Calculated properties

r²SCAN predicts that monoclinic LiN3 (lithium azide) (C2/m, No. 12) has an elastic constant (C46) of -3.4 GPa.

r²SCAN+rVV10 gives tetragonal AlGaMgSe4 (I-4, No. 82) an elastic constant (C16) of 1.6 GPa.

r²SCAN gives triclinic RuCr2Se4 (P-1, No. 2) an elastic constant (C24) of -0.3 GPa, an elastic constant (C25) of -2.7 GPa, an elastic constant (C26) of -3.4 GPa, an elastic constant (C34) of -0.7 GPa, an elastic constant (C35) of -6.9 GPa and an elastic constant (C36) of 2.2 GPa.

r²SCAN gives orthorhombic FeVNb (Imma, No. 74) an elastic constant (C11) of 234 GPa, an elastic constant (C12) of 105 GPa, an elastic constant (C13) of 141 GPa, an elastic constant (C22) of 324 GPa, an elastic constant (C23) of 117 GPa and an elastic constant (C33) of 272 GPa.

r²SCAN gives tetragonal AlPt7Sr2P3 (I-4m2, No. 119) an elastic constant (C11) of 216 GPa, an elastic constant (C12) of 119 GPa, an elastic constant (C13) of 128 GPa, an elastic constant (C33) of 235 GPa, an elastic constant (C44) of 76.2 GPa and an elastic constant (C66) of 24.4 GPa.

r²SCAN gives hexagonal Pd5La (P6/mmm, No. 191) an elastic constant (C11) of 198 GPa, an elastic constant (C12) of 114 GPa, an elastic constant (C13) of 105 GPa, an elastic constant (C33) of 218 GPa and an elastic constant (C44) of 47.4 GPa.

r²SCAN predicts that orthorhombic BaSeO3 (barium selenite) (Pnma, No. 62) has an elastic constant (C11) of 77.8 GPa, an elastic constant (C12) of 21.3 GPa, an elastic constant (C13) of 25.1 GPa, an elastic constant (C22) of 94.2 GPa, an elastic constant (C23) of 45.0 GPa and an elastic constant (C33) of 94.5 GPa.

r²SCAN+rVV10 predicts that Y4RhTeSe2 (P2/m) has an elastic constant (C46) of 18.8 GPa.

r²SCAN predicts that orthorhombic SnScAuS3 (Cmcm, No. 63) has an elastic constant (C11) of 87.9 GPa, an elastic constant (C12) of 32.3 GPa, an elastic constant (C13) of 33.3 GPa, an elastic constant (C22) of 64.0 GPa, an elastic constant (C23) of 34.0 GPa and an elastic constant (C33) of 185 GPa.

r²SCAN gives rhombohedral SrGeB2O6 (R-3, No. 148) an elastic constant (C15) of -24.5 GPa.

r²SCAN predicts that tetragonal Co2YGeP (I4mm, No. 107) has an elastic constant (C11) of 268 GPa, an elastic constant (C12) of 63.3 GPa, an elastic constant (C13) of 97.9 GPa, an elastic constant (C33) of 225 GPa, an elastic constant (C44) of 100 GPa and an elastic constant (C66) of 83.8 GPa.

r²SCAN+rVV10 gives monoclinic NpS3 (neptunium trisulfide) (P2_1/m, No. 11) an elastic constant (C44) of 18.1 GPa, an elastic constant (C55) of 9.2 GPa, an elastic constant (C66) of 25.2 GPa, an elastic constant (C15) of 0.5 GPa, an elastic constant (C25) of 1.7 GPa and an elastic constant (C35) of 2.6 GPa.